Simulation summary

Formula	System	Functional	Nearest-neighbour Zn–C distance, charge state +4 [Å]	off-centre displacement of the Zn atom at charge +4 [Å]	Nearest-neighbour Zn–Si distance, charge state +2 [Å]	off-centre displacement of the Zn atom at charge +2 [Å]	Nearest-neighbour Zn–Si distance, charge state +1 [Å]	off-centre displacement of the Zn atom at charge +1 [Å]
3C-CSi	Zn replacing C	DD-RSH-CAM	2.14	1.30	2.22	0.16	2.22	0.01